DFT results

At the HSE06 on r²SCAN geometries level, an O atom (bonded to 1 In, 1 Ga and 1 Zn; 2.93 Å from the defect) at an O vacancy holding two H (charge +2; as one H on metal and a hydroxyl; the missing O was bonded to 4 In; nearest metals In at 2.0 Å, In at 2.3 Å, In at 2.4 Å, In at 2.7 Å and In at 3.6 Å) in non-crystalline In–Ga–Zn oxide with [In]:[Ga]:[Zn] = 2:1:1 (remark: such values missed their lab check; a learned potential made the glass) shows a ¹⁷O quadrupole coupling constant (C_Q) of 2.43 MHz.
At the r²SCAN + T-matrix and Boltzmann transport level, P_{i} in wurtzite AlN (P63mc, No. 186) (charge -1, no free-carrier scattering, 1e20 defects/cm³, averaged over directions) (remark: this method missed its lab check on dopants that give free carriers; the defect's scattering is probably a little low) shows a reduction in lattice thermal conductivity at 300 K of 75 % and an extra thermal resistivity at T = 300 K of 8.5 m K/kW.
According to r²SCAN + T-matrix and Boltzmann transport, Re_{Ge} in zinc-blende Ge0.5Si0.5 (ordered model, charge -1, no free-carrier scattering, 1e20 defects/cm³) (remark: this method missed its lab check on dopants that give free carriers; the real, disordered material conducts heat much less well) has a reduction in lattice thermal conductivity at 300 K of 62 % and an extra thermal resistivity at T = 300 K of 13 m K/kW.
According to r²SCAN+rVV10//rev-vdW-DF2, the reaction Mo((CH3)3CN)* → Mo* + (CH3)3CN* on Mo(110) precovered with 10.7 O per nm² (1.12 nm² cell) (remark: the same calculation in rev-vdW-DF2 missed its lab check on clean surfaces' barriers; the layer rearranges into a higher form than its reference, and a lower one may exist; the layer has a lower arrangement that the search missed; no saddle, and the path may rise further) has a peak energy of the proposed reaction pathway with respect to the adsorbed reactant of 0.28 eV.
At the r²SCAN-D4//rev-vdW-DF2 level, solid Zr(C13H15)(C7H7) (C13H15 has SMILES CC(C)(C)[c-]1ccc2ccccc21, C7H7 has SMILES C1=CC=C[CH-]C=C1) (molecular crystal, space group P21/c, 4 formula units per primitive cell) (remark: the same calculation in rev-vdW-DF2 missed its lab check on differences between like compounds) shows an electronic sublimation energy (no vibrational corrections) of 117.1 kJ/mol, an approximate solid-to-gas enthalpy change at 298 K (static energy change − 2RT) of 112.2 kJ/mol and a change in D4 dispersion energy on sublimation (static, gas minus crystal) of 73.2 kJ/mol.
At the HSE06 level, Vac_{Zn} in InGaZnO4 (P2/m, No. 10) (with its cations ordered, in its lowest form at each charge) (remark: not checked against measurements) shows a charge-state -2 relaxation volume, Fermi level pinned to the valence band edge of -1.0 Å^3, a relaxation volume ΔV_rel of the -2 charge state, Fermi energy at the conduction band edge of -8.4 Å^3, a ∂E^f/∂ε_biax, (001) plane, tensile ε > 0, q = -2, E_F = VBM of -146 meV/% and a dE_f/dε (uniaxial stress ∥ [100], tensile ε > 0, q = -2, E_F = E_VBM) of -39 meV/%.
According to ωB97M-V//ωB97X-D3(BJ), the gas-phase dissociation CF2ICF2I⁺ (rearranged) → CF2I⁺ + CF2I (parent molecule: tetrafluoro-1,2-diiodoethane) (remark: not checked against measurements) has an energy of dissociation at 0 K of 2.18 eV.
At the HSE06-D3(BJ)//r²SCAN+rVV10 level, the reaction O-H* + RuO4 → O-RuO3(OH)* on α-cristobalite SiO2(101) with 4.9 single silanols per nm² (1.63 nm² cell) (remark: r2SCAN+rVV10 missed its lab check on barriers) shows an E_a from the adsorbed state of 1.42 eV and a transition-state energy relative to the separated reactants of 0.95 eV.
At the ωB97M-V//ωB97X-D3(BJ) level, gaseous GaH2(NEt2) (name: (diethylamido)dihydridogallium) shows a vertical ionisation energy (VIE) of 8.14 eV.
At the transition-state theory on r²SCAN+rVV10 (no better than guessing on published processes) level, the initial uptake of bis(ethylcyclopentadienyl)ruthenium after the inhibitor butylphosphonic acid (100 Pa; a layer with a one-molecule gap in each cell wherever it stays, which leaves SiOCH with none) on TiN(111), with a full layer of O in the places of the next N, and H on one O in three versus methylated amorphous SiO2 (a model of SiOCH), with 2.8 Si-CH3 and 1.4 OH per nm² (precursor at 10 Pa) (remark: this method missed its lab check on sticking probabilities; first steps on ideal surfaces, not a film's selectivity; one patch of a glass that a learned potential made; the slab may have a lower form; this approach missed its lab check on selectivity; uptake on SiOCH may be too high; uptake on oxidised TiN is rough) shows a log₁₀(r(oxidised TiN)/r(SiOCH)), T = 250 °C of 4.3 and a log₁₀(r(oxidised TiN)/r(SiOCH)), T = 350 °C of 2.8.
At the ωB97M-V//PBE0-D3(BJ) level, the gas-phase reaction GaH2(NiPr2) → GaH2(NHiPr) + propene (remark: not checked against measurements) shows a 298 K reaction enthalpy of 63.3 kJ/mol, a Gibbs energy change on reaction at 298 K and 1 bar of 6 kJ/mol, a Gibbs energy change on reaction at 500 K and 1 bar of -33 kJ/mol and a Gibbs energy change on reaction at 700 K and 1 bar of -72 kJ/mol.
According to PBEsol ΔSCF on r²SCAN+rVV10 geometries, an N atom (bonded to 2 C and Al; one of 2 alike) of intact adsorbed Al(NMe2)3 on a-Al2O3 functionalized with OH at 7.2 groups/nm² (coverage 0.90 per nm²) (remark: its lab check passed, but had no case like this; one small patch, and a learned potential made the glass; the surface is metastable, as it has a lower form; at best metastable, as a reacted form is lower; a bond of the surface opens) has a N 1s core-electron binding energy (CEBE) from the adsorbate-free substrate's vacuum level on a scale anchored to one measured line of 402.82 eV.
According to optB88-vdW//rev-vdW-DF2, Al/Sc-terminated Al3Sc(111) bearing a Me-amd adlayer (1.16 nm² cell, Me-amd: N,N'-dimethylacetamidinate) (remark: not checked against measurements; the surface itself rearranges; a forced packing, past saturation) has a mean energy of formation per adspecies at a surface density of 4.3 nm⁻², relative to CH4(g), NH3(g) and H2(g) of 3.58 eV.
At the LDA level, GaN (wurtzite), Nd content 25% of cation sites (stress-free, one quasi-random Ga36Nd12N48 cell) (remark: not checked against measurements) shows an electromechanical coupling coefficient k_t² of 4.7 %.
At the HSE06 level, As_{Ga} in wurtzite GaN (net spin 0 μB at charge +2 and 1 μB at charge +1) (remark: one charge is never the lowest (negative U)) shows an ε(2+/+) − E_v of 3.01 eV and an E_c − ε(2+/+) of 0.21 eV.
At the harmonic transition-state theory on rev-vdW-DF2 level, the reaction of adsorbed MoF with adsorbed H to give adsorbed Mo and adsorbed HF on the Si-terminated (110) surface of Mo5Si3 (remark: this method missed its lab check on barriers; the saddle is only one stage's, and another may be higher; DFT didn't follow the whole path; the saddle is mainly another motion than the bond's breaking) shows a lg(k_f/s⁻¹) at 200 °C, site-normalised, unit coverages of -11.1, a lg(k_f/s⁻¹) at 300 °C, site-normalised, unit coverages of -6.5, a lg(k_f/s⁻¹) at 400 °C, site-normalised, unit coverages of -3.3 and a 300 °C reverse rate constant per site at unit coverages, log10(k/s⁻¹) of 12.8.
At the ωB97M-V//ωB97X-D3(BJ) level, gaseous Zn(MeCp)⁺ (singlet, cation of: (methylcyclopentadienyl)zinc) shows an electronic energy difference (triplet minus singlet) of 0.47 eV.
At the ωB97M-V//r²SCAN+rVV10 level, the reaction ZrH* + 3 F* → Zr vacancy + ZrHF3(g) at a top Zr atom (originally bonded to 6 F) on β-ZrF4 (100) facet (1.54 nm² cell) (remark: not checked against measurements) shows an etch product desorption energy of 3.30 eV.
At the HSE06 level, a Si vacancy with added 4 H near the interface of SiO2 on the polar faces of 4H-SiC (3.2 Å into the 4H-SiC from interface 1, the Si face, (0001), of 4H-SiC against SiO2) (remark: one site in one model; the defect moves or rebonds away from this site; not checked against measurements) shows a defect passivation energy (products minus reactants) for a molecular H2 reservoir, with E_F midway between the VBM and CBM of 4H-SiC of -6.45 eV.
At the r²SCAN+rVV10 level, the P21/c monoclinic phase of ZrO2 with Lu dopants at 6.25% of cation sites and charge-neutralizing O vacancies at 1.56% of sites (stress-free, one quasi-random Zr30Lu2O63 cell) (remark: not checked against measurements) shows a VRH bulk modulus of 173 GPa and a shear modulus G (VRH) of 90 GPa.
According to optB88-vdW//r²SCAN+rVV10, the reaction [C2H4S2]H* + MoCl5 → [C2H4S2]MoCl4* + HCl at a full inhibitor layer of 1,2-ethanedithiol (bound by ethanedithiol + NH2* → C2H5S2* + NH3; 3.4 per nm²) on amorphous Si3N4 with 4.3 NH2 and 4.3 NH per nm² (1.16 nm² cell) (remark: not checked against measurements; its edge-sharing tetrahedra may be unusually reactive; one patch of a glass that a learned potential made; the reference layer relaxed to a lower form; the slab has a lower form) has a transition-state energy relative to the separated reactants of -0.42 eV, an E_a from the adsorbed state of 0.76 eV, a reaction energy to the adsorbed products, relative to the separated reactants of -1.12 eV and an E(separated products) − E(separated reactants) of -0.65 eV.
According to ωB97X-D3(BJ), the product complex (PC) for the silylation HfCl4(g) + SiH2Cl2(g) → Hf(SiHCl2)Cl3(g) + HCl(g) (singlet) has a H-Cl bond distance (bond that forms during the reaction) of 1.30 Å and a Mayer bond order of the new H–Cl bond made by the reaction of 0.88.
At the r²SCAN level, the C-H pair (interstitial C and interstitial H) in CuAl2 (I4/mcm) (θ phase structure, 96-site supercell, 1.13 Å apart, sharing 2 host neighbours, C beside 4 Al, H beside 2 Al) (remark: not checked against measurements) shows an E_bind (> 0 attractive, < 0 repulsive) of -0.609 eV.
At the LDA level, ZnO, layered hexagonal, buckling suppressed by constraint, Sr dopant on 16.7% of cation sites (stress-free, one quasi-random Zn40Sr8O48 cell) (remark: not checked against measurements) shows an a lattice parameter of 3.482 Å and a c-axis length of 4.596 Å.